First-principles data

NaLiCu<sub>2</sub>Se<sub>2</sub> (space group P4mm), ε_[001] = +3%, uniaxial
functional: MACE-MPA-0 (machine-learned potential)
strain-induced change in total energy: 0.845 meV per atom
axial stress under uniaxial loading (tensile positive): 0.437 GPa

gallium phosphide (space group R-3m), (0001) biaxial strain, ε = +1.2%
functional: MACE-MPA-0 (machine-learned potential)
strain-induced change in total energy: 3.313 meV per atom
average in-plane normal stress (+ tensile, − compressive): 2.037 GPa

ordered PbSe<sub>0.5</sub>Te<sub>0.5</sub> (space group R-3m), (0001) biaxial strain, ε = -1%
functional: DFT (r2SCAN)
strain-induced change in total energy: 1.395 meV per atom
average in-plane normal stress (+ tensile, − compressive): -0.703 GPa

ordered Mg<sub>0.375</sub>Zn<sub>0.625</sub>S (space group Pm), biaxially strained by +2% in the (100) plane, cell otherwise fixed
functional: PET-OMAD-S (machine-learned potential)
strain-induced change in total energy: 7.582 meV per atom
average in-plane normal stress (+ tensile, − compressive): 2.855 GPa

NbTi<sub>3</sub>Si<sub>2</sub>Ge<sub>2</sub> (space group Pmmm), ε_[001] = +2%, uniaxial
functional: PET-OMAD-S (machine-learned potential)
strain-induced change in total energy: 2.803 meV per atom
axial stress under uniaxial loading (tensile positive): 2.979 GPa

cobalt(II,III) oxide (space group Fd-3m), (111) biaxial strain, ε = -2.25%
functional: DFT (PBEsol)
remark: not the ground state; doubtful
strain-induced change in total energy: 10.70 meV per atom

NbTi<sub>2</sub>Si<sub>6</sub> (space group C222), ε_[010] = -0.75%, uniaxial
functional: PET-OMAD-S (machine-learned potential)
strain-induced change in total energy: 0.664 meV per atom
axial stress under uniaxial loading (tensile positive): -2.030 GPa

Cs<sub>6</sub>OCl<sub>4</sub> (space group R-3c), (0001) biaxial strain, ε = -2%
functional: DFT (PBE)
strain-induced change in total energy: 2.490 meV per atom
average in-plane normal stress (+ tensile, − compressive): -0.459 GPa

AlGaB<sub>4</sub>N<sub>6</sub> (space group Pm), (001) biaxial strain, ε = -3%
functional: DFT (PBEsol)
strain-induced change in total energy: 30.36 meV per atom
average in-plane normal stress (+ tensile, − compressive): -22.56 GPa

In<sub>2</sub>Ga<sub>3</sub>Al<sub>3</sub>N<sub>8</sub> (space group Cm), +1.5% uniaxial deformation along [001], cell otherwise fixed
functional: SevenNet-0 (machine-learned potential)
strain-induced change in total energy: 2.592 meV per atom
axial stress under uniaxial loading (tensile positive): 4.454 GPa

WSSe, sheet, -1% biaxial strain in its plane
functional: GFN1-xTB (tight binding)
strain-induced change in total energy: 2.523 meV per atom
mean in-plane stress (σ<sub>xx</sub> + σ<sub>yy</sub>)/2 (negative in compression): -1.359 N/m

SnSi<sub>2</sub>Ge<sub>3</sub> (space group I-4m2), (001) biaxial strain, ε = +2%
functional: DFT (PBEsol)
strain-induced change in total energy: 6.724 meV per atom
average in-plane normal stress (+ tensile, − compressive): 2.294 GPa

GaBNP (space group P-6m2), -2.4% biaxial strain in the (0001) plane
functional: PBE+D3(BJ)
strain-induced change in total energy: 33.30 meV per atom
average in-plane normal stress (+ tensile, − compressive): -15.74 GPa

BaCu<sub>3</sub>O<sub>4</sub> (space group Cmmm), under +1.2% shear between [100] and [001]
functional: SevenNet-l3i5 (machine-learned potential)
strain-induced change in total energy: 0.138 meV per atom
shear stress τ: 0.237 GPa

perovskite potassium magnesium hydride, biaxially strained by +1.5% in the (001) plane, cell otherwise fixed
functional: SevenNet-l3i5 (machine-learned potential)
strain-induced change in total energy: 1.489 meV per atom
average in-plane normal stress (+ tensile, − compressive): 1.183 GPa

ordered In<sub>0.75</sub>Ga<sub>0.25</sub>N (space group Pm), (010) biaxial strain, ε = -1%
functional: GFN1-xTB (tight binding)
strain-induced change in total energy: 1.444 meV per atom
average in-plane normal stress (+ tensile, − compressive): -1.446 GPa

Ti<sub>4</sub>ZnPbC<sub>2</sub> (space group P-6m2), ε_[11-20] = -3%, uniaxial
functional: DFT (PBE)
strain-induced change in total energy: 10.95 meV per atom
axial stress under uniaxial loading (tensile positive): -7.902 GPa

KNa<sub>2</sub>Cl<sub>3</sub> (space group Immm), ε_[100] = +3%, uniaxial
functional: DFT (PBEsol)
strain-induced change in total energy: 1.562 meV per atom
axial stress under uniaxial loading (tensile positive): 0.851 GPa

MnZrO<sub>3</sub> (space group R3c), (0001) biaxial strain, ε = -2%
functional: MACE-MPA-0 (machine-learned potential)
strain-induced change in total energy: 9.191 meV per atom
average in-plane normal stress (+ tensile, − compressive): -5.618 GPa

carbon, free-standing 2D crystal, under an in-plane biaxial strain of +3%
functional: DFT-LDA
strain-induced change in total energy: 58.52 meV per atom
mean in-plane stress (σ<sub>xx</sub> + σ<sub>yy</sub>)/2 (negative in compression): 11.25 N/m

GeSi3 (space group P-4m2), +1.5% biaxial strain in the (100) plane
functional: Tersoff (force field)
strain-induced change in total energy: 5.485 meV per atom
average in-plane normal stress (+ tensile, − compressive): 2.775 GPa

ordered SnS<sub>1.25</sub>Se<sub>0.75</sub> (space group P3m1), (0001) biaxial strain, ε = -1.5%
functional: PET-MAD-S 1.6+D3(BJ) (machine-learned potential)
strain-induced change in total energy: 5.149 meV per atom
average in-plane normal stress (+ tensile, − compressive): -2.347 GPa

Ti<sub>3</sub>NbB<sub>4</sub> (space group Pm), (010) biaxial strain, ε = -1.2%
functional: MACE-MPA-0 (machine-learned potential)
strain-induced change in total energy: 4.612 meV per atom
average in-plane normal stress (+ tensile, − compressive): -5.787 GPa

CaB6 (space group Pm-3m), +2.4% biaxial strain in the (110) plane, other dimensions held
functional: PBE+D4
remark: doubtful: it includes the strain energy of another functional's geometry
strain-induced change in total energy: 20.02 meV per atom

ordered Zr<sub>0.25</sub>Ti<sub>0.75</sub>O<sub>2</sub> (space group C222), (010) biaxial strain, ε = +1.6%
functional: DFT (r2SCAN)
strain-induced change in total energy: 5.454 meV per atom
average in-plane normal stress (+ tensile, − compressive): 4.531 GPa

HfZrSn<sub>2</sub>Se<sub>8</sub> (space group C2), biaxially strained by -3% in the (010) plane, cell otherwise fixed
functional: DFT (PBEsol)
strain-induced change in total energy: 5.940 meV per atom
average in-plane normal stress (+ tensile, − compressive): -1.032 GPa

PtPdNi<sub>2</sub>Ge<sub>4</sub> (space group Pm), biaxially strained by +2% in the (001) plane, cell otherwise fixed
functional: SevenNet-l3i5 (machine-learned potential)
strain-induced change in total energy: 10.66 meV per atom
average in-plane normal stress (+ tensile, − compressive): 5.341 GPa

Ti2IrPtSi4 (space group Pm), -0.5% uniaxial strain along [010]
functional: PET-MAD-S 1.6 (machine-learned potential)
strain-induced change in total energy: 0.133 meV per atom
axial stress under uniaxial loading (tensile positive): -0.599 GPa

V<sub>2</sub>GeO<sub>4</sub>F<sub>2</sub> (space group Pnma), (100) biaxial strain, ε = +2%
functional: PET-OMat-S (machine-learned potential)
strain-induced change in total energy: 4.350 meV per atom
average in-plane normal stress (+ tensile, − compressive): 2.828 GPa

HgB<sub>2</sub>TiO<sub>6</sub> (space group R-3), (0001) biaxial strain, ε = +0.75%
functional: DFT (PBEsol)
strain-induced change in total energy: 0.963 meV per atom
average in-plane normal stress (+ tensile, − compressive): 2.188 GPa

Fe<sub>4</sub>Co<sub>3</sub>Ni (space group Im-3m), +2% uniaxial deformation along [111], cell otherwise fixed
functional: MEAM (force field)
strain-induced change in total energy: 5.544 meV per atom
axial stress under uniaxial loading (tensile positive): 7.397 GPa

CdZn4S5 (space group R3m), +1.2% biaxial strain in the (0001) plane
functional: Stillinger-Weber (force field)
strain-induced change in total energy: 2.439 meV per atom
average in-plane normal stress (+ tensile, − compressive): 1.624 GPa